Calculated properties

Q: What does DFT-HSE06 give for HfRu6Ta [P4/mmm]?
A: The ΔHf is -0.2 eV per atom.

Task: estimate the GAM result for Al2In2NSb3 [R3m].
Answer: ΔHf 0.5 eV per atom

Q: What does DFT-r2SCAN give for Sn5Ge4Si3 [Cm]?
A: The ΔHf is 0.2 eV per atom.

Task: estimate the PET-OMat-S (machine-learned potential) result for Hg2Mg2NiRh [C2].
Answer: ΔHf -0.2 eV per atom

Task: estimate the r2SCAN+D3(BJ)-ATM result for Cs2TeI6 [Fm-3m].
Answer: ΔHf -1.2 eV per atom

Q: What does RPA@PBEsol give for MoPd3 [I4/mmm] (remark: doubtful: it includes the strain energy of another functional's geometry)?
A: The ΔHf is -0.1 eV per atom.

Task: estimate the DFT-HSE06 result for LaMgAuAg [R3m].
Answer: ΔHf -0.5 eV per atom

Q: What does DFT-PBEsol give for ordered Sn0.25Si0.375Ge0.375 [Pm]?
A: The ΔHf is 0.1 eV per atom.

Task: estimate the TM result for Ag3P11 [Cm].
Answer: ΔHf 0.0 eV per atom

Task: estimate the DFT-PBEsol result for C3O8Si [C2].
Answer: ΔHf -1.4 eV per atom

Task: estimate the rev-vdW-DF2 result for V3Pd2 [I4/mmm] (remark: doubtful: it includes the strain energy of another functional's geometry).
Answer: ΔHf -0.2 eV per atom

Task: estimate the optB88-vdW result for WAlC2 [P3m1].
Answer: ΔHf 0.2 eV per atom

Task: estimate the PET-OMAD-S (machine-learned potential) result for AsCaCdNa [F-43m].
Answer: ΔHf -0.5 eV per atom

Task: estimate the PET-MAD-S 1.6 (machine-learned potential) result for GaP4Sr2Tl3 [Cm].
Answer: ΔHf -0.6 eV per atom

Task: estimate the DFT-r2SCAN result for Ag2Sn3Sr [P6/mmm].
Answer: ΔHf -0.2 eV per atom

Task: estimate the SevenNet-l3i5+D3(BJ) (machine-learned potential) result for AlInO3 [Cmc2_1].
Answer: ΔHf -2.2 eV per atom

Task: estimate the HSE06+D3(BJ) result for Zr4S2Se5Te [P3m1] (remark: doubtful: it includes the strain energy of another functional's geometry).
Answer: ΔHf -1.5 eV per atom

Q: What does DFT-HSE06 give for AlCs2H5 [P4/mmm]?
A: The ΔHf is -0.3 eV per atom.

Task: estimate the PET-MAD-S 1.6 (machine-learned potential) result for ordered Ga0.5Al0.5As [Pmm2].
Answer: ΔHf -0.5 eV per atom

Q: What does AM05 give for GeSe4Sr2 [P2_1/m]?
A: The ΔHf is -1.4 eV per atom.

Q: What does DFT-PBEsol give for CoMnRuSn [Pmmm]?
A: The ΔHf is 0.0 eV per atom.

Q: What does DFT-PBEsol give for ordered W0.75Mo0.25 [Pm-3n]?
A: The ΔHf is 0.1 eV per atom.

Q: What does BEEF-vdW give for C4Mo3Ti4V [R3m]?
A: The ΔHf is -0.4 eV per atom.

Q: What does DFT-HSE06 give for Al2P2Sr [R-3m]?
A: The ΔHf is -0.8 eV per atom.